With harmonic transition-state theory on RPBE//rev-vdW-DF2, we obtain for the reaction TaH3(Cp)* → TaH3* + (Cp)* on N-terminated ε-TaN(10-11) (remark: a much lower path may exist; DFT didn't follow the whole path) a log10 of the rate constant of the forward reaction in s⁻¹ at 200 °C of -8.4, a log10 of the rate constant of the forward reaction in s⁻¹ at 300 °C of -4.6, a log10 of the rate constant of the forward reaction in s⁻¹ at 400 °C of -1.9 and a log10(k_rev/s⁻¹) at 300 °C, per site at unit coverages of 6.4. Calculations on Ti(NH)Br3* → Ti(NH)Br2* + Br* on N/Ti-terminated TiN(100) with harmonic transition-state theory on rev-vdW-DF2 (remark: this method missed its lab check on barriers) yield a log10 of the rate constant of the forward reaction in s⁻¹ at 200 °C of 6.0, a log10 of the rate constant of the forward reaction in s⁻¹ at 300 °C of 7.2, a log10 of the rate constant of the forward reaction in s⁻¹ at 400 °C of 8.0 and a log10(k_rev/s⁻¹) at 300 °C, per site at unit coverages of 10.2. Calculations on RuO4* dissociation to RuO3* + O* at the (10-11) surface of ruthenium with harmonic transition-state theory on r2SCAN+rVV10//rev-vdW-DF2 (remark: the same calculation in rev-vdW-DF2 missed its lab check on barriers; it probably has a faster way to split) yield a log10 of the rate constant of the forward reaction in s⁻¹ at 200 °C of 10.8, a log10 of the rate constant of the forward reaction in s⁻¹ at 300 °C of 11.1, a log10 of the rate constant of the forward reaction in s⁻¹ at 400 °C of 11.3, a log10(k_rev/s⁻¹) at 300 °C, per site at unit coverages of 6.3 and a log10 of the reaction probability per gas-surface collision at 300 °C of 0.0. Calculations on CH3C(CH)(CH3)NH2* dissociation to CH3C(C)(CH3)NH2* + H* at the (111) surface of rhodium with harmonic transition-state theory on r2SCAN+rVV10//rev-vdW-DF2 (remark: the same calculation in rev-vdW-DF2 missed its lab check on barriers; the slab's lower magnetic state isn't used) yield a log10 of the rate constant of the forward reaction in s⁻¹ at 200 °C of 11.0, a log10 of the rate constant of the forward reaction in s⁻¹ at 300 °C of 11.4, a log10 of the rate constant of the forward reaction in s⁻¹ at 400 °C of 11.7 and a log10(k_rev/s⁻¹) at 300 °C, per site at unit coverages of 7.2. Calculations on SiHN(CH3)2* → SiN(CH3)2* + H* on Ni/Si-terminated NiSi(111) with harmonic transition-state theory on optB88-vdW//rev-vdW-DF2 (remark: the same calculation in rev-vdW-DF2 missed its lab check on barriers) yield a log10 of the rate constant of the forward reaction in s⁻¹ at 200 °C of 5.7, a log10 of the rate constant of the forward reaction in s⁻¹ at 300 °C of 7.0, a log10 of the rate constant of the forward reaction in s⁻¹ at 400 °C of 8.0 and a log10(k_rev/s⁻¹) at 300 °C, per site at unit coverages of 4.7. Calculations on the reaction HCOOH* → CHOH* + O* on Mo(110) precovered with 8.9 Cl per nm² (1.12 nm² cell) with harmonic transition-state theory on r2SCAN+rVV10//rev-vdW-DF2 (remark: the same calculation in rev-vdW-DF2 missed its lab check on clean surfaces' barriers; the layer rearranges into a higher form than its reference, and a lower one may exist) yield a log10 of the rate constant of the forward reaction in s⁻¹ at 200 °C of 7.4, a log10 of the rate constant of the forward reaction in s⁻¹ at 300 °C of 7.8, a log10 of the rate constant of the forward reaction in s⁻¹ at 400 °C of 8.1 and a log10(k_rev/s⁻¹) at 300 °C, per site at unit coverages of 1.9. With harmonic transition-state theory on r2SCAN+rVV10//rev-vdW-DF2, we obtain for the reaction Ni(CH2CHCH2)(Cp)* → Ni(cyclo[CCHCHCHCH])(CH2CHCH2)* + H* on Al/Ni-terminated NiAl(110) precovered with 3.2 I per nm² (supercell area of 0.94 nm²) (remark: the same calculation in rev-vdW-DF2 missed its lab check on clean surfaces' barriers) a log10 of the rate constant of the forward reaction in s⁻¹ at 200 °C of 5.2, a log10 of the rate constant of the forward reaction in s⁻¹ at 300 °C of 6.4, a log10 of the rate constant of the forward reaction in s⁻¹ at 400 °C of 7.3 and a log10 of the probability of reaction per impinging gas molecule at 300 °C, provided the layer does not block it of -4.7. Calculations on CH3CH(CH2)CH3 transfer from adsorbed CpAl(CH3CH(CH2)CH3)2 to the Al/Co-terminated CoAl(110) surface to leave adsorbed CpAl(CH3CH(CH2)CH3) with harmonic transition-state theory on rev-vdW-DF2 (remark: this method missed its lab check on barriers) yield a log10 of the rate constant of the forward reaction in s⁻¹ at 200 °C of 8.4, a log10 of the rate constant of the forward reaction in s⁻¹ at 300 °C of 9.1, a log10 of the rate constant of the forward reaction in s⁻¹ at 400 °C of 9.6 and a log10 of the reaction probability per gas-surface collision at 300 °C of 0.0. Calculations on the surface reaction Ta(CH3)3Cl(ads) + AlH3Cl(ads) → TaH(CH3)3Cl(ads) + AlH2Cl(ads) on Al-terminated Al3Ta(110) with harmonic transition-state theory on RPBE//rev-vdW-DF2 yield a log10 of the forward rate coefficient in s⁻¹ per surface site at 200 °C, for unit coverages of the reactants of 5.8, a log10 of the forward rate coefficient in s⁻¹ per surface site at 300 °C, for unit coverages of the reactants of 7.1, a log10 of the forward rate coefficient in s⁻¹ per surface site at 400 °C, for unit coverages of the reactants of 8.1 and a log10(k_rev/s⁻¹) at 300 °C, per site at unit coverages of 6.8. With harmonic transition-state theory on rev-vdW-DF2, we obtain for the reaction Al(CH3CH(CH2)CH3)2(acac)* → Al(CH3CH(CH2)CH3)2* + acac* on Al-terminated θ-CuAl2(001) (acac: acetylacetonate) (remark: this method missed its lab check on barriers; DFT didn't follow the whole path) a log10 of the rate constant of the forward reaction in s⁻¹ at 200 °C of -2.0, a log10 of the rate constant of the forward reaction in s⁻¹ at 300 °C of 0.9, a log10 of the rate constant of the forward reaction in s⁻¹ at 400 °C of 3.0 and a log10 of the reaction probability per gas-surface collision at 300 °C of -2.4. With harmonic transition-state theory on RPBE//rev-vdW-DF2, we obtain for the SiI2CH3* fragmentation step giving CH3* + SiI2* on an Cu(111) slab (remark: the barrier may be too low, as DFT didn't follow the whole path) a log10 of the rate constant of the forward reaction in s⁻¹ at 200 °C of -3.8, a log10 of the rate constant of the forward reaction in s⁻¹ at 300 °C of -0.9, a log10 of the rate constant of the forward reaction in s⁻¹ at 400 °C of 1.1 and a log10(k_rev/s⁻¹) at 300 °C, per site at unit coverages of -0.1. With harmonic transition-state theory on RPBE//rev-vdW-DF2, we obtain for the reaction CH3* → CH2* + H* on Ru/Si-terminated CsCl-type RuSi(110) a log10 of the rate constant of the forward reaction in s⁻¹ at 200 °C of 3.1, a log10 of the rate constant of the forward reaction in s⁻¹ at 300 °C of 4.6, a log10 of the rate constant of the forward reaction in s⁻¹ at 400 °C of 5.6 and a log10(k_rev/s⁻¹) at 300 °C, per site at unit coverages of 10.4. With harmonic transition-state theory on rev-vdW-DF2, we obtain for the reaction Mo(C6H6)* → Mo(cyclo[CCHCHCHCHCH])* + H* on Si-terminated tetragonal MoSi2(112) (remark: this method missed its lab check on barriers) a log10 of the rate constant of the forward reaction in s⁻¹ at 200 °C of -5.6, a log10 of the rate constant of the forward reaction in s⁻¹ at 300 °C of -2.3, a log10 of the rate constant of the forward reaction in s⁻¹ at 400 °C of 0.0 and a log10(k_rev/s⁻¹) at 300 °C, per site at unit coverages of -4.0. With harmonic transition-state theory on RPBE//rev-vdW-DF2, we obtain for the reaction O2* → 2 O* on Ir(111) precovered with 2.9 CH2CHCH2 per nm² (1.03 nm² cell) a log10 of the rate constant of the forward reaction in s⁻¹ at 200 °C of 12.0, a log10 of the rate constant of the forward reaction in s⁻¹ at 300 °C of 12.2, a log10 of the rate constant of the forward reaction in s⁻¹ at 400 °C of 12.3 and a log10(k_rev/s⁻¹) at 300 °C, per site at unit coverages of -6.3. With harmonic transition-state theory on rev-vdW-DF2, we obtain for the reaction HCHO* → CH2* + O* on Al-terminated RuAl(100) (remark: this method missed its lab check on barriers) a log10 of the rate constant of the forward reaction in s⁻¹ at 200 °C of 4.6, a log10 of the rate constant of the forward reaction in s⁻¹ at 300 °C of 6.1, a log10 of the rate constant of the forward reaction in s⁻¹ at 400 °C of 7.2, a log10(k_rev/s⁻¹) at 300 °C, per site at unit coverages of 1.4 and a log10 of the reaction probability per gas-surface collision at 300 °C of 0.0. With harmonic transition-state theory on RPBE//rev-vdW-DF2, we obtain for the reaction CH3CCH2* → CH2CCH2* + H* on Al/Rh-terminated RhAl(110) a log10 of the rate constant of the forward reaction in s⁻¹ at 200 °C of 7.4, a log10 of the rate constant of the forward reaction in s⁻¹ at 300 °C of 8.3, a log10 of the rate constant of the forward reaction in s⁻¹ at 400 °C of 9.0 and a log10(k_rev/s⁻¹) at 300 °C, per site at unit coverages of 8.3. With harmonic transition-state theory on r2SCAN+rVV10//rev-vdW-DF2, we obtain for the reaction TiCl* → Ti* + Cl* on Si-terminated C54-TiSi2(111) precovered with 8.8 Si per nm² (supercell area of 1.36 nm²) (remark: the same calculation in rev-vdW-DF2 missed its lab check on clean surfaces' barriers) a log10 of the rate constant of the forward reaction in s⁻¹ at 200 °C of 0.7, a log10 of the rate constant of the forward reaction in s⁻¹ at 300 °C of 2.7, a log10 of the rate constant of the forward reaction in s⁻¹ at 400 °C of 4.1 and a log10(k_rev/s⁻¹) at 300 °C, per site at unit coverages of 10.0. Calculations on the reaction AlH(N(CH3)2)* → Al(N(CH3)2)* + H* on Al-terminated γ-TiAl(110) with harmonic transition-state theory on r2SCAN+rVV10//rev-vdW-DF2 (remark: the same calculation in rev-vdW-DF2 missed its lab check on barriers; no saddle, as the path falls straight to the products; the slab's lower magnetic state isn't used) yield a log10 of the rate constant of the forward reaction in s⁻¹ at 200 °C of 8.8, a log10 of the rate constant of the forward reaction in s⁻¹ at 300 °C of 9.3, a log10 of the rate constant of the forward reaction in s⁻¹ at 400 °C of 9.7 and a log10(k_rev/s⁻¹) at 300 °C, per site at unit coverages of 8.9. With harmonic transition-state theory on optB88-vdW//rev-vdW-DF2, we obtain for ring cleavage of surface-bound cyclo[C(CH2CH3)(O)CHCHCHCH] to give the open-chain species CH3CH2C(O)CHCHCHCH* on Ni(111) (remark: the same calculation in rev-vdW-DF2 missed its lab check on barriers) a log10 of the rate constant of the forward reaction in s⁻¹ at 200 °C of 7.3, a log10 of the rate constant of the forward reaction in s⁻¹ at 300 °C of 8.3, a log10 of the rate constant of the forward reaction in s⁻¹ at 400 °C of 9.1 and a common logarithm of the rate constant of the back reaction in s⁻¹ at 300 °C of 4.9. With harmonic transition-state theory on rev-vdW-DF2, we obtain for *Co(CH2CHCH2) → *Co(CH2CHCH) + *H on CoSi2(111) (Si-terminated) (remark: this method missed its lab check on barriers) a log10 of the rate constant of the forward reaction in s⁻¹ at 200 °C of 0.3, a log10 of the rate constant of the forward reaction in s⁻¹ at 300 °C of 2.3, a log10 of the rate constant of the forward reaction in s⁻¹ at 400 °C of 3.8 and a log10(k_rev/s⁻¹) at 300 °C, per site at unit coverages of 6.0. With harmonic transition-state theory on optB88-vdW//rev-vdW-DF2, we obtain for CH3C(O)CHC(CH2)O* → CH3CCHC(CH2)O* + O* on Co/Si-terminated CoSi(100) (remark: the same calculation in rev-vdW-DF2 missed its lab check on barriers) a log10 of the rate constant of the forward reaction in s⁻¹ at 200 °C of -1.1, a log10 of the rate constant of the forward reaction in s⁻¹ at 300 °C of 1.3, a log10 of the rate constant of the forward reaction in s⁻¹ at 400 °C of 3.1 and a log10(k_rev/s⁻¹) at 300 °C, per site at unit coverages of 1.6.